Calculated properties

| Crystal | Symmetry | Functional | c-axis length [Å] | Crystallographic density Dx [g/cm³] | Average nearest-neighbor distance [Å] | Shortest H–neighbor distance in the first coordination shell [Å] | Maximum distance from H to its first-shell neighbors [Å] | expt. |
|---|---|---|---|---|---|---|---|---|
| tetragonal CHN | I4mm | HSE06+D3 | 4.251 | 1.078 | 1.105 | 1.083 | 1.083 | a = 4.63, c = 4.34 Å (phase I (tetragonal, high-temperature), diffraction) |